First-principles data

| formula | symmetry | case | functional | remark | result | measured |
|---|---|---|---|---|---|---|
| AlRhU | P-62m | +0.75% [0001] uniaxial strain | PBEsol+SOC | - | near-Fermi-level density of states (DOS, window half-width ≈ 0.2 eV) 1.677 states/eV per atom; largest on-site spin moment 1.377 μB; highest atom-resolved orbital moment m_L in absolute value 1.485 μB | unstrained AlRhU (ZrNiAl type, P-62m): ordered moment = 0.94 μB (for U, polarized neutron diffraction) |
| Ru2B3 | P63/mmc | +2.25% shear strain between [11-20] and [0001] | PBEsol | - | near-Fermi-level density of states (DOS, window half-width ≈ 0.2 eV) 0.201 states/eV per atom; strain-induced change in total energy 3.073 meV atom⁻¹; shearing stress 4.732 GPa | - |
| InSr | P63/mmc | - | MS1 | doubtful | near-Fermi-level density of states (DOS, window half-width ≈ 0.2 eV) 0.590 states/eV per atom | - |
| Zn4Lu | I4/mmm | - | HSE03 | - | near-Fermi-level density of states (DOS, window half-width ≈ 0.2 eV) 0.245 states/eV per atom | - |
| GaAl2Sb2As | I4mm | - | WC | - | near-Fermi-level density of states (DOS, window half-width ≈ 0.2 eV) 0.503 states/eV per atom | - |
| Pt3Ag2IrMo2 | Pmm2 | -2% [001] uniaxial strain | LDA | - | near-Fermi-level density of states (DOS, window half-width ≈ 0.2 eV) 0.931 states/eV per atom | - |
| Ge2CdBi2 | I4/mmm | - | LDA | - | near-Fermi-level density of states (DOS, window half-width ≈ 0.2 eV) 0.424 states/eV per atom | - |
| Co4NbGe3 | I4/mmm | - | r2SCAN | doubtful: it relaxed to a cell whose proportions differ from the given one's by over 8% | near-Fermi-level density of states (DOS, window half-width ≈ 0.2 eV) 0.282 states/eV per atom; spin polarization P close to the Fermi level 74.24 %; G_H 47.11 GPa; isotropic Young's modulus in the Voigt–Reuss–Hill (VRH) scheme 130.2 GPa; C11 258.4 GPa; C12 129.2 GPa | - |
| Hf3Ta5 | P4/mmm | at the lattice parameters of Ta5Nb3 | r2SCAN-L | - | near-Fermi-level density of states (DOS, window half-width ≈ 0.2 eV) 1.434 states/eV per atom | - |
| In5FeYb | P4/mmm | - | r2SCAN+SOC | not the ground state; 4f moments left out | near-Fermi-level density of states (DOS, window half-width ≈ 0.2 eV) 0.466 states/eV per atom; largest on-site spin moment 2.553 μB; highest atom-resolved orbital moment m_L in absolute value 0.071 μB | - |
| Ga2Au2Sr | P4/nmm | at 4 gigapascals | r2SCAN+SOC | - | near-Fermi-level density of states (DOS, window half-width ≈ 0.2 eV) 0.396 states/eV per atom | - |
| Co3FeB4 | Pm | - | OFR2 | - | near-Fermi-level density of states (DOS, window half-width ≈ 0.2 eV) 0.431 states/eV per atom; spin polarization P close to the Fermi level -45.73 %; largest on-site spin moment 1.074 μB | - |
| PtCoMn2 | Cmmm | at the lattice parameters of Mn2CoNi | r2SCAN | - | near-Fermi-level density of states (DOS, window half-width ≈ 0.2 eV) 0.830 states/eV per atom; average v_F 3.495 10⁵ m/s; spin polarization P close to the Fermi level -7.73 % | - |
| CdAu4Hf | C2/m | - | HSE06 | - | near-Fermi-level density of states (DOS, window half-width ≈ 0.2 eV) 0.272 states/eV per atom | - |
| NpMn2Ge2 | I4/mmm | - | LDA | not the ground state | near-Fermi-level density of states (DOS, window half-width ≈ 0.2 eV) 2.028 states/eV per atom; spin polarization P close to the Fermi level 73.93 %; largest on-site spin moment 3.249 μB | - |
| RuZrNbN2 | R3m | -1% uniaxial strain along [0001] | rSCAN | - | near-Fermi-level density of states (DOS, window half-width ≈ 0.2 eV) 0.560 states/eV per atom | - |